DFT results

At the r2SCAN+U shifted to the HSE06 gap level, Ac2FeRhO6 [P21/c, no. 14] shows a refractive index n_b at 589 nm of 2.52, a principal index of refraction at λ = 589 nm with vibration direction 15° from c of 2.53 and a principal refractive index at 589 nm (21° from a) of 2.55.
At the r2SCAN shifted to the HSE06 gap with spin–orbit coupling level, Bi2CdO2Se2 [P42/nmc, no. 137] shows an ordinary refractive index at 589 nm of 3.92 and a refractive index n_c at 589 nm of 3.41.
At the r2SCAN shifted to the HSE06 gap with spin–orbit coupling level, Na3NpO4(OH)2·6H2O [C2/c] shows a refractive index along the a axis at 589 nm of 1.58, a refractive index n_b at 589 nm of 1.66 and a refractive index n for 589 nm light polarised normal to (001) of 1.72.
According to r2SCAN+rVV10 shifted to the HSE06 gap, CsAlP2S7 [C2, no. 5] has a refractive index (589 nm, nearly ⊥ ab plane) of 2.16, a refractive index n_b at 589 nm of 2.28 and a principal refractive index at 589 nm (5° from a) of 2.35.
According to r2SCAN+U shifted to the HSE06 gap, KNaWF6 [P-31c, no. 163] has an ordinary refractive index at 589 nm of 1.46 and a refractive index n_c at 589 nm of 1.45.
At the r2SCAN+rVV10 shifted to the HSE06 gap level, BaSnS2 [Pmc21] shows a refractive index along the a axis at 589 nm of 3.55, a refractive index n_b at 589 nm of 2.73 and a refractive index n_c at 589 nm of 2.85.
According to r2SCAN+U+rVV10 shifted to the HSE06 gap, V3SI3Br4 [Cm, no. 8] has a refractive index n_b at 589 nm of 2.26, a principal index of refraction at λ = 589 nm with vibration direction 38° from c of 2.20 and a principal refractive index at 589 nm (38° from a) of 2.46.
At the r2SCAN shifted to the HSE06 gap level, Cu2Se (cuprous selenide) [P43212, no. 96] shows an ordinary refractive index at 589 nm of 4.38 and a refractive index n_c at 589 nm of 4.43.
At the r2SCAN+rVV10 shifted to the HSE06 gap level, Pr(HSeO3)(SeO3) [Pca21, no. 29] shows a refractive index along the a axis at 589 nm of 1.92, a refractive index n_b at 589 nm of 1.89 and a refractive index n_c at 589 nm of 1.86.
At the r2SCAN shifted to the HSE06 gap level, Ba2Y2O5 [P4/mmm, no. 123] shows an ordinary refractive index at 589 nm of 1.95 and a refractive index n_c at 589 nm of 2.00.
At the r2SCAN+rVV10 shifted to the HSE06 gap level, C9H10N4O [P-1, no. 2] shows a real part of the refractive index at 589 nm with the electric field 37° off the b axis of 1.53, a principal refractive index at 589 nm (39° from a) of 1.77 and a principal index of refraction at λ = 589 nm with vibration direction 53° from c of 2.10.
According to r2SCAN+U shifted to the HSE06 gap, Cs3UF7 [Cm, no. 8] has a principal refractive index at 589 nm (19° from a) of 1.49, a principal index of refraction at λ = 589 nm with vibration direction 20° from c of 1.50 and a refractive index n_b at 589 nm of 1.50.